Simulation summary

## baddeleyite-type HfO2, F–Nb complex (F_i–Nb_Hf), charge +1, spin 1/2, about C1 symmetry, nucleus: O with 3 Hf at 2.06 to 2.15 Å and 1 O at 2.23 Å, 2.23 Å from the atom with the most spin
DD-PBE0 on HSE06 geometries results
isotropic ¹⁷O hyperfine coupling a: -48.9 MHz
axial ¹⁷O hyperfine coupling b (A∥ = a + 2b): -32.5 MHz
quadrupole coupling eQVzz/h of ¹⁷O: -2.65 MHz
net spin on the atom (in its Voronoi cell): 0.191 electrons

## alpha-Al2O3 (R-3c), C on O's site next to Zn on Al's site, charge +2, spin 1/2, about C1 symmetry, nucleus: O with 4 Al at 1.83 to 1.98 Å, 2.53 Å from the atom with the most spin
r2SCAN on HSE06 geometries results
remark: in a test radical the isotropic part was over 25% off the all-electron value
isotropic ¹⁷O hyperfine coupling a: -15.5 MHz
axial ¹⁷O hyperfine coupling b (A∥ = a + 2b): -6.87 MHz